First-principles data

| Compound | Space group | System | Functional | Calculated band gap [eV] | measured |
|---|---|---|---|---|---|
| Rh$_2$Mo | Pnma, no. 62 | - | r2SCAN+SOC | 0.0 | Rh2Mo (ε, hexagonal, P63/mmc): band gap 0 eV (a metal, no gap) |
| ordered Cs$_{0.5}$K$_{0.5}$CdP (11$\bar{2}$0) surface | P$\bar{3}$m1, no. 164 | thickness t = 4.4 Å | HLE17 | 1.6 | - |
| Zr3Te2Se | R32 | - | PBEsol | 0.0 | - |
| pyroxene CoSrGe$_2$O$_6$ (001) surface | - | thickness t = 5.3 Å | HSE12 | 4.5 | - |